[r²SCANh] NdGeTaO6 [#149]: formation enthalpy = -2.9 eV per atom
[DFT (r2SCAN)] Rb4ZnGa12Sb4P6 [#217]: formation enthalpy = -0.4 eV per atom